Calculated properties

gaseous Ir(PF3)2 (name: bis(trifluorophosphine)iridium) was studied in ωB97X-D3(BJ), where its Ir-P distance (center to ligand) equals 2.117 Å and its P-Ir-P angle equals 100 degrees.

Within rev-vdW-DF2, adsorbed C6H6 on the (10-11) surface of ruthenium (simulation cell of 1.59 nm² in the surface plane) (remark: not checked against measurements; a forced packing, past saturation) is found to have a mean adsorption energy per adsorbate (negative if bound) (3.2 per nm²) of -1.61 eV.

Al in place of one Sc atom 2.6 Å below the Al/Sc-terminated Al3Sc(111) surface was studied in BEEF-vdW on rescaled rev-vdW-DF2 geometries (remark: the same calculation in rev-vdW-DF2 missed its lab check on pure metals), where its substitution energy (Al taken from solid Al, Sc returned to solid Sc) equals 2.15 eV and its segregation energy (from the like site 4.9 Å deep, negative if this site is favored) equals -0.44 eV.

Within r²SCAN, an O atom (bonded to 1 In and 3 Ga; 3.97 Å from the defect) at interstitial H (charge +1; as a hydroxyl; nearest metals Ga at 2.4 Å, In at 2.6 Å, Zn at 2.7 Å, Zn at 2.7 Å and Ga at 2.9 Å) in amorphous InGaZnO4 (cooled at 3 K/ps) (remark: not checked against measurements; a learned potential made the glass; without the cell's charged background, about 0.2 eV higher per unit of positive charge; with the core hole its sign may differ) is found to have an initial-state O 1s binding-energy shift (relative to its element's mean in the defect-free film) of -0.12 eV and an initial-state O 1s binding-energy shift (relative to the same atom without the defect) of 0.12 eV.

Interstitial C in beta-Si3N4 (P63/m) (charge 0, spin 1, about Cs symmetry) was studied in PBEsol on HSE06 geometries, where its net spin on all the C atoms equals 0.14 electrons, its net spin on all the N atoms equals 1.64 electrons and its net spin on all the Si atoms equals 0.22 electrons.

dissociative electron capture by Hf(GeH3)Cl3 in the gas phase giving HfCl3 + GeH3⁻ was studied in B2GP-PLYP-D3(BJ)//ωB97X-D3(BJ) (remark: not checked against measurements), where its thermochemical threshold energy at 0 K equals 1.25 eV.

solid Cu(C8H5F3NO)2 (C8H5F3NO has SMILES [O-]C(=Cc1ccccn1)C(F)(F)F) (molecular solid, P-1, 2 f.u. per primitive cell) was studied in rev-vdW-DF2, where its mean Cu-O bond length equals 1.949 Å, its mean Cu-N bond length equals 2.023 Å, its shortest intermolecular F-C contact equals 2.94 Å, its shortest intermolecular F-F contact equals 2.74 Å, its shortest intermolecular C-H contact equals 2.82 Å and its shortest intermolecular Cu-Cu contact equals 3.47 Å.

Within r²SCAN, wurtzite-type BeO with zinc substituted on 8.33% of the cation sites (zero pressure, one Be44Zn4O48 SQS) (remark: not checked against measurements) is found to have an electromechanical coupling kt² of 0.4 %.

Within ωB97M-V//r2SCAN+rVV10, the etch reaction HfF4(s) + 2 PMe3(g) → HfF4(PMe3)2(g) of bulk solid HfF4 (C2/c) (remark: only r2SCAN+rVV10 has a lab check's verdict) is found to have an overall reaction energy per atom removed of 1.08 eV.

Within HSEsol, the Y_Si defect in silicon (most stable configuration of each charge state) is found to have a lowest principal value of the elastic dipole (positive if it expands the crystal) (charge -1, Fermi level at the valence band top) of 3.9 eV, a middle principal value of the elastic dipole (positive if it expands the crystal) (charge -1, Fermi level at the valence band top) of 5.7 eV and a highest principal value of the elastic dipole (positive if it expands the crystal) (charge -1, Fermi level at the valence band top) of 5.7 eV.

wurtzite GaN alloyed with Zn and Ti at 8.33% and 8.33% of the cation sites, respectively ((0001) film, -2% epitaxial strain, one Ga40Zn4Ti4N48 SQS supercell) was studied in r2SCAN+rVV10 (remark: not checked against measurements), where its lattice constant a equals 3.132 Å and its lattice constant c equals 5.235 Å.

A Ga atom (bonded to 5 O; 3.97 Å from the defect) at interstitial H (charge +1; as a hydroxyl; nearest metals Zn at 2.4 Å, Zn at 2.5 Å, Ga at 2.6 Å, Zn at 2.7 Å and In at 2.7 Å) in amorphous In-Ga-Zn oxide (In:Ga:Zn = 1:3:2) was studied in HSE06 on r2SCAN geometries (remark: such values missed their lab check; a learned potential made the glass), where its quadrupole coupling C_Q of ⁷¹Ga equals 12.8 MHz.

Within rev-vdW-DF2, the reaction SiH2F2* → SiHF2* + H* on Si-terminated tetragonal MoSi2(112) (remark: not checked against measurements) is found to have a reaction energy (each species adsorbed separately) of -1.02 eV.

Within ωB97M-V//ωB97X-D3(BJ), the gas-phase dissociative ionization e⁻ + Si2HCl5 → SiCl3SiHCl + Cl⁺ + 2 e⁻ (parent molecule: pentachlorodisilane) (remark: not checked against measurements) is found to have a thermochemical threshold energy at 0 K of 17.63 eV.

Pca21-phase HfO2 doped with 12.5% Y and 6.25% Si (cation-site basis) and containing 3.12% compensating O vacancies (O-site basis) (fully relaxed, one Hf26Y4Si2O62 special quasirandom structure (SQS), single-domain, x_1 along the long axis and x_3 along P, with P referenced to fluorite) was studied in LDA (remark: not checked against measurements), where its elastic constant C44 equals 69 GPa, its elastic constant C55 equals 57 GPa and its elastic constant C66 equals 96 GPa.

GaN (space group P6_3mc) doped with 9.2×10²⁰ cm⁻³ of O replacing 2.08% of the N atoms (periodically doped with neutral impurities, r2SCAN cell parameters from before doping) was studied in r²SCAN (remark: not checked against measurements), where its mean linear lattice strain if the cell were freed equals 0.162 %, its lattice strain along c if the cell were freed equals 0.223 %, its lattice strain perpendicular to c if the cell were freed equals 0.132 %, its linear lattice strain per dopant density equals 1.77 Å³ and its calculated change in the band gap from the dopants' lattice strain alone equals -0.036 eV.